DFT results

NH2/NH-terminated β-Si3N4(0001) (6.0 NH2 nm⁻², 6.0 NH nm⁻²), band of the bend of NH bonded to two Si (mixed with the wag of NH2 bonded to Si; torsion of NH2 bonded to Si; the 3rd highest in wavenumber of 3 such; one mode per cell) at the reacting site after the step Mo(CO)6 → Mo(CO)5* + CO, in-plane cell area of 1.5 nm²; rev-vdW-DF2 (remark: such values missed their lab check in r2SCAN+rVV10; the product may have lower forms); harmonic wavenumber 702 cm-1
free pair of neutral selenium and osmium atoms, lowest state found, a positive value means Os is the positive end of the dipole; scalar-relativistic r²SCAN; dipole moment (0.8 Å apart) -2.51 D; dipole moment (0.9 Å apart) -1.72 D; dipole moment (1 Å apart) -0.87 D; dipole moment (1.1 Å apart) -1.91 D; dipole moment (1.2 Å apart) -1.71 D; dipole moment (1.3 Å apart) -1.13 D
OH-covered Cu2O(100) (5.6 bridging OH per nm²), a model for native Cu oxide, tetrakis(dimethylamido)hafnium adsorbed on a full inhibitor layer of acetic acid (bound by AcOH + OH* → C2H3O2* + H2O; 5.6 per nm²), 1.43 nm² slab cell, gas phase at 10 Pa; transition-state theory on optB88-vdW//r²SCAN+rVV10 (remark: not checked against measurements; with estimated vibrations); log10 of the equilibrium fractional coverage by the intact molecule, ignoring reactions (250 °C) -14.2
gaseous SbI3, name: antimony triiodide; CCSD(T)//ωB97X-D3(BJ) (remark: not checked against measurements; probably a little low, as the bonds to iodine come out too short); vertical electron affinity 0.92 eV; anion vertical detachment energy 3.46 eV
Al0.75Sc0.25N (wurtzite, compensated vacancies, cation sites 2.08% vacant, N sites 2.08% vacant), 0 GPa, Al35Sc12N47 quasirandom supercell, single configuration; r²SCAN+rVV10; effective coordination number of Al 3.9; mean bond length of Al 1.895 Å; effective coordination number of Sc 4.0; mean bond length of Sc 2.081 Å; effective coordination number of N 3.7; mean bond length of N 1.924 Å
wurtzite-type AlN with erbium substituted on 4.17% of the cation sites, 0 GPa, Al46Er2N48 quasirandom supercell, single configuration; r²SCAN+rVV10; static permittivity perpendicular to c (at fixed strain) 8.05; static permittivity along c (at fixed strain) 9.55
low-density amorphous InGaZnO4 (5.24 g/cm³), O atom (bonded to 2 In and 1 Zn; to 2 In, 1 Ga and 1 Zn without the defect; 2.17 Å from the defect) at interstitial H (charge +1; as a hydroxyl; nearest metals Zn at 2.5 Å, Zn at 2.5 Å, In at 2.8 Å, In at 2.8 Å and Ga at 2.9 Å); r²SCAN (remark: not checked against measurements; a learned potential made the glass; includes a lasting rearrangement of the glass; without the cell's charged background, about 0.2 eV higher per unit of positive charge; with the core hole its sign may differ); initial-state O 1s binding-energy shift (relative to its element's mean in the defect-free film) -0.12 eV; initial-state O 1s binding-energy shift (relative to the same atom without the defect) -0.71 eV
OH-terminated amorphous TiO2 (4.1 OH nm⁻²), reaction O-H* + MoO2Cl2 → O-MoOCl2(OH)*, A = 1.46 nm² per cell; HSE06-D3(BJ)//r²SCAN+rVV10 (remark: not checked against measurements; one patch of a glass that a learned potential made); reaction energy (from the separated reactants to the adsorbed products) -1.28 eV